DFT results

compound, symmetry, theory, remark, alloy formation enthalpy from the Pm-3m parent compounds CsPbCl3 and CsPbI3 [meV per atom]
CsPbICl2, "P4/mmm, no. 123", PBE, doubtful: the cell and its end members may not have kept one structure, 12.80